Calculated properties

Q: What does r²SCAN on HSE06 geometries give for Cr on a lattice site (Cr(Ge)) in germanium-I (at the measured lattice, charge 0, spin 1, about Td symmetry, nucleus: Cr with 4 Ge at 2.47 to 2.48 Å, part of the defect and with the most spin) (remark: not checked against measurements; may be spin-contaminated)?
A: The ⁵³Cr quadrupole coupling constant is 0.00 MHz.

Task: estimate the r²SCAN on HSE06 geometries result for La-site Cr (Cr(La)) in hexagonal lanthana (P-3m1) (charge -2, spin 5/2, about C1 symmetry, nucleus: Cr with 2 O at 2.03 Å, part of the defect and with the most spin) (remark: not checked against measurements; this charge is never the stable one; the ground state is unsure).
Answer: ⁵³Cr quadrupole coupling constant 32.8 MHz